Computed values

B2GP-PLYP-D3(BJ)//ωB97X-D3(BJ) predicts that the gas-phase dissociative ionization e⁻ + Rh(NMe2) → Rh + NMe2⁺ + 2 e⁻ (remark: not checked against measurements; a ground state's spin is unsure; an atom's spin-orbit lowering may be too small; the ion is taken intact, though it has a lower isomer) has a thermochemical threshold E$_{th}$(0 K) of 11.01 eV.

CCSD(T)//ωB97X-D3(BJ) gives dissociative ionization of gas-phase SiCl$_{2}$I$_{2}$ by electron impact to give SiCl$_{2}$I⁺ + I + 2e⁻ (remark: not checked against measurements) a thermochemical threshold E$_{th}$(0 K) of 10.52 eV.

r²SCAN-D4//ωB97X-D3(BJ) predicts that electron attachment to an isolated Al(SiH$_{3}$)$_{3}$ molecule with dissociation into neutral Al(SiH$_{3}$)$_{2}$ and the SiH$_{3}$⁻ anion (remark: not checked against measurements) has a thermochemical threshold E$_{th}$(0 K) of 1.39 eV.

r²SCAN-D4//ωB97X-D3(BJ) predicts that the gas-phase ion-pair dissociation e⁻ + WI$_{2}$ → WI⁺ + I⁻ + e⁻ (remark: not checked against measurements) has a thermochemical threshold E$_{th}$(0 K) of 7.84 eV.

CCSD(T)//ωB97X-D3(BJ) gives the gas-phase dissociative electron attachment e⁻ + InMe(tBu) → InMe + tBu⁻ (remark: not checked against measurements) a thermochemical threshold E$_{th}$(0 K) of 0.70 eV.

ωB97M-V//ωB97X-D3(BJ) predicts that the gas-phase ion-pair formation e⁻ + MeNH2 → NHMe⁺ (rearranged) + H⁻ + e⁻ (parent molecule: methylamine) (remark: not checked against measurements) has a thermochemical threshold E$_{th}$(0 K) of 9.37 eV.

CCSD(T)//ωB97X-D3(BJ) predicts that the gas-phase dissociative ionization e⁻ + CoCl2(AsH3) → CoCl(AsH3) + Cl⁺ + 2 e⁻ (remark: not checked against measurements) has a thermochemical threshold E$_{th}$(0 K) of 16.45 eV.

CCSD(T)//ωB97X-D3(BJ) gives gas-phase V(OH)$_{3}$⁺ production via e⁻ + V(OH)$_{4}$ → V(OH)$_{3}$⁺ + OH + 2e⁻ (remark: not checked against measurements; some of this molecule's thresholds have a large triples correction) a thermochemical threshold E$_{th}$(0 K) of 11.52 eV.

CCSD(T)//ωB97X-D3(BJ) gives the capture of a free electron by vapor-phase Ru(CO)$_{2}$(NH$_{3}$) with dissociation to Ru(CO)(NH$_{3}$)⁻ + CO (remark: not checked against measurements; spin-contaminated) a thermochemical threshold E$_{th}$(0 K) of 1.20 eV.

PBE0-D3(BJ)//ωB97X-D3(BJ) predicts that the gas-phase dissociative ionization e⁻ + GaH2(NHtBu) → GaH2⁺ + NHtBu + 2 e⁻ (remark: not checked against measurements) has a thermochemical threshold E$_{th}$(0 K) of 10.63 eV.

PBE0-D3(BJ)//ωB97X-D3(BJ) gives the gas-phase dissociative ionization e⁻ + LaMe → La⁺ + CH3 + 2 e⁻ (remark: not checked against measurements; an atom's spin-orbit lowering may be too small) a thermochemical threshold E$_{th}$(0 K) of 8.12 eV.

ωB97M-V//ωB97X-D3(BJ) gives the gas-phase dissociative ionization e⁻ + SnMe3(CF3) → SnMe3⁺ + CF3 + 2 e⁻ (remark: not checked against measurements) a thermochemical threshold E$_{th}$(0 K) of 9.43 eV.